Calculated properties

We ran DFT (LDA) on CoPdPt2Cu10 in Pm, No. 6 (remark: doubtful: it includes the strain energy of another functional's geometry) and found that its energy of mixing from CoPtCu5 and PdPtCu5 in the R3m structure is -6.395 meV/atom.